Simulation summary

Within transition-state theory on ωB97M-V//r2SCAN+rVV10, the reaction O-H* + Hf(NMe2)4 → O-Hf(NMe2)3* + HNMe2 (Hf(NMe2)4 = tetrakis(dimethylamido)hafnium) at a full inhibitor layer of methanesulfonic acid (bound by MeSO3H + OH* → CH3SO3* + H2O; 4.2 per nm²) on amorphous HfO$_2$ with 6.7 OH/nm² (cell footprint 1.19 nm², gas pressure set to 10 Pa) (remark: not checked against measurements; a surface atom is drawn up, over an unknown barrier; from a constrained structure, not a true saddle; one patch of a glass that a learned potential made; the top may be a constrained point on the way into the layer; with estimated vibrations) is found to have an E$_a$(from adsorbed state, 250 °C) in the Arrhenius rate law of 1.45 eV, a log10 of the first-order rate constant for reaction of the adsorbed species, in s⁻¹, at 250 °C of -0.9 and a log10 of the reactive sticking coefficient at 250 °C of -17.4.
In at the Ti position (InTi) in rutile titanium dioxide (chemical potentials referenced to the elemental phases) was studied in r2SCAN with HSE06 band edges (remark: not checked against measurements), where its energy of defect formation with the Fermi level at the gap centre equals 5.48 eV and its lowest-formation-energy charge state at midgap equals -1 e.
Within r2SCAN+rVV10, the reaction O-SiH(NMe2)2* + NH2 → O-Si(NMe2)2* + NH3 (hydrogen abstraction by a radical; following O-H* + SiH(NMe2)3 → O-SiH(NMe2)2* + HNMe2; the grafted Si is bonded to one O of the surface) on low-cristobalite SiO$_2$(101) carrying 4.9 single (Q³) SiOH groups per 100 Å² (A$_{cell}$ = 1.63 nm²) (remark: not checked against measurements; depends by tenths of an eV on whether the radical is hydrogen-bonded; depends on whether the radical takes a hydrogen bond) is found to have an activation energy from the adsorbed state of 0.03 eV, a transition-state energy relative to the separated reactants of -0.32 eV, an activation barrier for the reverse reaction, starting from the adsorbed products of 0.94 eV and an overall barrier for reaction and desorption, taken as the largest uphill energy difference from any earlier to any later state of 0.59 eV.
dinickel silicide(102) [Pnma, No. 62] (outer planes as cut: Ni2/Ni/Ni/Si at depths of 0.0/0.5/0.9/1.1 Å, axes: 5.0 × 3.7 × 7.0 Å) was studied in RPBE//rev-vdW-DF2 (remark: not checked against measurements), where its γ$_{surf}$ equals 1.7 J m-2.
Within harmonic transition-state theory on r2SCAN+rVV10//rev-vdW-DF2, the conversion of adsorbed Mo(C$_2$H$_5$)Cl$_3$ and adsorbed hydrogen into adsorbed MoCl$_3$ and adsorbed C$_2$H$_6$ on Mo(110) (remark: the same calculation in rev-vdW-DF2 missed its lab check on barriers; a bond is so stretched that an adsorbate may be little more than its pieces; further bonds break past the saddle) is found to have a log10 k$_{fwd}$ (s⁻¹ per site, unit coverages) at 200 °C of 2.4, a log10 k$_{fwd}$ (s⁻¹ per site, unit coverages) at 300 °C of 4.8 and a log10 k$_{fwd}$ (s⁻¹ per site, unit coverages) at 400 °C of 6.3.
Se on Cu's site at the intrinsic stacking fault on (111) in Cu [Fm-3m] was studied in RPBE on r2SCAN geometries (remark: not checked against measurements), where its segregation energy at the site closest to the fault plane (negative = bound) equals -0.114 eV.
An inhibitor layer of butanoic acid (bound by nPrCOOH + OH* → C4H7O2* + H2O) on amorphous Al$_2$O$_3$ with 7.2 OH/nm² (in-plane cell area 1.11 nm²) was studied in rev-vdW-DF2//r2SCAN+rVV10 (remark: r2SCAN+rVV10 missed its lab check on layers' densities and losses; one patch of a glass that a learned potential made; the slab has a lower form), where its differential reaction energy per molecule between coverages of 0 and 0.9 nm⁻² equals -0.73 eV, its differential reaction energy per molecule between coverages of 0.9 and 1.8 nm⁻² equals -0.82 eV, its differential reaction energy per molecule between coverages of 1.8 and 2.7 nm⁻² equals -0.56 eV, its differential reaction energy per molecule between coverages of 2.7 and 3.6 nm⁻² equals -0.32 eV, its differential reaction energy per molecule between coverages of 3.6 and 4.5 nm⁻² equals -0.01 eV and its differential reaction energy per molecule between coverages of 4.5 and 5.4 nm⁻² equals 0.64 eV.
Within r2SCAN+rVV10, the band of the C-C stretch of CH3 bonded to C (mixed with the skeletal bend at Ru bonded to C and 9 Ru; one mode per cell) at the reacting site before the step Et* + H* → C2H6 (earlier: C2H6 dissociates at a bond to H) on adsorbate-free Ru(0001) (1.0 nm² per periodic cell) is found to have a bond length averaged over the stretching bonds of 1.535 Å, an axial component of the bond's Cartesian interatomic force constant of 15.5 eV/Å² and a contrib. of named motion to band of 61 %.